Na4CdO3 (space group P-1) by derived from G0W0@HSE06 -> band gap increase from HSE06 to G0W0 1.28 eV
ordered Cs₂Te₀.₅S₂.₅ (space group P2₁/m, No. 11), start: HSE06 by derived from G0W0@HSE06 -> band gap increase from HSE06 to G0W0 1.29 eV
NaF₃ (space group R3̄m, No. 166) by derived from G0W0@HSE06 -> band gap increase from HSE06 to G0W0 3.39 eV
Cs₉MgAs₈Cl₇ (space group P4̄2m, No. 111), start: HSE06 by derived from G0W0@HSE06 -> band gap increase from HSE06 to G0W0 1.03 eV
ordered Hg₀.₅Zn₀.₅F₂ (space group P2/c, No. 13) by derived from G0W0@HSE06 -> band gap increase from HSE06 to G0W0 1.75 eV
Cs₂HgSnO₄ (space group I4̄, No. 82) by derived from G0W0@HSE06 -> band gap increase from HSE06 to G0W0 0.94 eV
Pt₁₂(BF₄)(PO₄)(SO₄)₁₀ (space group P2, No. 3), start: HSE06 by derived from G0W0@HSE06 -> band gap increase from HSE06 to G0W0 1.68 eV
Na2Cd12S15 (space group P1), start: HSE06 by derived from G0W0@HSE06 -> band gap increase from HSE06 to G0W0 0.69 eV
AgMg₂Ga₂NOF₁₂ (space group Cm, No. 8) by derived from G0W0@HSE06 -> band gap increase from HSE06 to G0W0 3.30 eV
Al(N3)3 (space group R-3) by derived from G0W0@HSE06 -> band gap increase from HSE06 to G0W0 2.76 eV
Si₃O₆I (space group R3̄m, No. 166) by derived from G0W0@HSE06 -> band gap increase from HSE06 to G0W0 2.41 eV
TlCd3O(OH)4F3 (space group P1) by derived from G0W0@HSE06 -> band gap increase from HSE06 to G0W0 1.14 eV
tetragonal scheelite BVO by derived from G0W0@HSE06 -> band gap increase from HSE06 to G0W0 0.37 eV
TlCd₅O(OH)₆F₅ (space group Pm, No. 6), start: HSE06 by derived from G0W0@HSE06 -> band gap increase from HSE06 to G0W0 1.22 eV
Cs₄WS₅ (space group P2₁/m, No. 11) by derived from G0W0@HSE06 -> band gap increase from HSE06 to G0W0 1.05 eV
NaSmS₂ (space group R3̄m, No. 166) by derived from G0W0@HSE06 (remark: 4f levels left out) -> band gap increase from HSE06 to G0W0 0.97 eV
CsScGeI₆ (space group F4̄3m, No. 216) by derived from G0W0@HSE06 -> band gap increase from HSE06 to G0W0 0.73 eV
CdBr₂Cl₃ (space group P1, No. 1), start: HSE06 by derived from G0W0@HSE06 -> band gap increase from HSE06 to G0W0 1.54 eV